DFT results

[PBEsol on HSE06 geometries] m-ZrO2, defect pair of a F-on-O substitution and a Sr-on-Zr substitution, charge 0, spin 1/2, on the O site with 3 Zr at a mean 2.09 Å, about C1 symmetry, nucleus: F with 2 Zr at 2.09 to 2.23 Å and 1 Sr at 2.30 Å, part of the defect, 3.1 Å from the atom with the most spin (remark: this charge is never the stable one; in a test radical the isotropic part was over 25% off the all-electron value): isotropic ¹⁹F hyperfine coupling constant = -0.78 MHz, anisotropic ¹⁹F hyperfine constant b (A∥ = a + 2b) = 1.71 MHz
[r2SCAN on HSE06 geometries] 4H-SiC, defect pair of a F-on-C substitution and a vanadium-on-Si substitution, 4H polytype, charge 0, spin 1, on the hexagonal site of Si and the quasi-cubic site of C, about Cs symmetry, nucleus: F with 1 Si at 1.65 Å and 1 V at 1.95 Å, part of the defect, 1.95 Å from the atom with the most spin (remark: rough, as it's sensitive to the k-mesh; in a test radical the isotropic part was over 25% off the all-electron value): isotropic ¹⁹F hyperfine coupling constant = 10.2 MHz, anisotropic ¹⁹F hyperfine constant b (A∥ = a + 2b) = 14.3 MHz
[r2SCAN on HSE06 geometries] wurtzite GaN in P6_3mc, defect pair of a F-on-N substitution and a Fe-on-Ga substitution, charge +1, spin 2, about Cs symmetry, nucleus: F with 3 Ga at 2.09 to 2.14 Å, part of the defect, 2.68 Å from the atom with the most spin (remark: in a test radical the isotropic part was over 25% off the all-electron value): isotropic ¹⁹F hyperfine coupling constant = -43.4 MHz, anisotropic ¹⁹F hyperfine constant b (A∥ = a + 2b) = 2.13 MHz
[r2SCAN on HSE06 geometries] alpha-Al2O3 in R-3c, defect pair of a F-on-O substitution and a Zn-on-Al substitution, charge -1, spin 1/2, about C1 symmetry, nucleus: F with 2 Al at 1.75 to 2.10 Å and 1 Zn at 2.06 Å, part of the defect, 2.06 Å from the atom with the most spin (remark: this charge is never the stable one; in a test radical the isotropic part was over 25% off the all-electron value): isotropic ¹⁹F hyperfine coupling constant = 1862 MHz, anisotropic ¹⁹F hyperfine constant b (A∥ = a + 2b) = 156 MHz